{"compound": "gaseous SiH(NH2)2", "system": "name: diamidohydridosilicon", "method": "ωB97M-V//ωB97X-D3(BJ)", "Si 3p contribution to the orbital from which the electron is removed in vertical ionisation [%]": 48, "N 2p contribution to the orbital from which the electron is removed in vertical ionisation [%]": 20, "Si 3s contribution to the orbital from which the electron is removed in vertical ionisation [%]": 16, "H 1s contribution to the orbital from which the electron is removed in vertical ionisation [%]": 10, "ionized-orbital character not attributable to occupied free-atom shells (vertical ionization) [%]": 4, "r_rms of the orbital vacated on vertical ionisation [Å]": 1.7}
{"compound": "gaseous Si(NEtMe)(OMe)2", "system": "name: (ethylmethylamido)dimethoxosilicon", "method": "ωB97M-V//ωB97X-D3(BJ)", "Si 3p contribution to the orbital from which the electron is removed in vertical ionisation [%]": 34, "Si 3s contribution to the orbital from which the electron is removed in vertical ionisation [%]": 22, "N 2p contribution to the orbital from which the electron is removed in vertical ionisation [%]": 18, "O 2p contribution to the orbital from which the electron is removed in vertical ionisation [%]": 10, "C 2p contribution to the orbital from which the electron is removed in vertical ionisation [%]": 6, "ionized-orbital character not attributable to occupied free-atom shells (vertical ionization) [%]": 5}
{"compound": "gaseous SiEt(NMe2)2", "system": "name: bis(dimethylamido)(ethyl)silicon", "method": "ωB97M-V//ωB97X-D3(BJ)", "Si 3p contribution to the orbital from which the electron is removed in vertical ionisation [%]": 45, "N 2p contribution to the orbital from which the electron is removed in vertical ionisation [%]": 20, "Si 3s contribution to the orbital from which the electron is removed in vertical ionisation [%]": 14, "C 2p contribution to the orbital from which the electron is removed in vertical ionisation [%]": 10, "H 1s contribution to the orbital from which the electron is removed in vertical ionisation [%]": 5, "r_rms of the orbital vacated on vertical ionisation [Å]": 1.9}
{"compound": "gaseous Si(iPr)3", "system": "name: triisopropylsilicon", "method": "ωB97M-V//ωB97X-D3(BJ)", "Si 3p contribution to the orbital from which the electron is removed in vertical ionisation [%]": 70, "C 2p contribution to the orbital from which the electron is removed in vertical ionisation [%]": 12, "Si 3s contribution to the orbital from which the electron is removed in vertical ionisation [%]": 9, "H 1s contribution to the orbital from which the electron is removed in vertical ionisation [%]": 5, "r_rms of the orbital vacated on vertical ionisation [Å]": 1.8}
{"compound": "gaseous GaMe2(SiH3)", "system": "name: dimethyl(silyl)gallium", "method": "ωB97M-V//ωB97X-D3(BJ)", "Si 3p contribution to the orbital from which the electron is removed in vertical ionisation [%]": 39, "C 2p contribution to the orbital from which the electron is removed in vertical ionisation [%]": 24, "Ga 4p contribution to the orbital from which the electron is removed in vertical ionisation [%]": 15, "H 1s contribution to the orbital from which the electron is removed in vertical ionisation [%]": 12, "ionized-orbital character not attributable to occupied free-atom shells (vertical ionization) [%]": 5, "r_rms of the orbital vacated on vertical ionisation [Å]": 2.1}
{"compound": "gaseous SiMe2Cl", "system": "name: chlorodimethylsilicon", "method": "ωB97M-V//ωB97X-D3(BJ)", "Si 3p contribution to the orbital from which the electron is removed in vertical ionisation [%]": 54, "Si 3s contribution to the orbital from which the electron is removed in vertical ionisation [%]": 15, "Cl 3p contribution to the orbital from which the electron is removed in vertical ionisation [%]": 11, "C 2p contribution to the orbital from which the electron is removed in vertical ionisation [%]": 8, "H 1s contribution to the orbital from which the electron is removed in vertical ionisation [%]": 7, "r_rms of the orbital vacated on vertical ionisation [Å]": 1.8}
{"compound": "gaseous SiH(CF3)", "system": "name: hydrido(trifluoromethyl)silicon", "method": "ωB97M-V//ωB97X-D3(BJ)", "Si 3p contribution to the orbital from which the electron is removed in vertical ionisation [%]": 50, "Si 3s contribution to the orbital from which the electron is removed in vertical ionisation [%]": 23, "F 2p contribution to the orbital from which the electron is removed in vertical ionisation [%]": 9, "H 1s contribution to the orbital from which the electron is removed in vertical ionisation [%]": 6, "C 2p contribution to the orbital from which the electron is removed in vertical ionisation [%]": 4, "ionized-orbital character not attributable to occupied free-atom shells (vertical ionization) [%]": 5}
{"compound": "gaseous SiHCl", "system": "name: chlorosilylene", "method": "ωB97M-V//ωB97X-D3(BJ)", "Si 3p contribution to the orbital from which the electron is removed in vertical ionisation [%]": 39, "Si 3s contribution to the orbital from which the electron is removed in vertical ionisation [%]": 24, "Cl 3p contribution to the orbital from which the electron is removed in vertical ionisation [%]": 19, "H 1s contribution to the orbital from which the electron is removed in vertical ionisation [%]": 15, "r_rms of the orbital vacated on vertical ionisation [Å]": 1.7}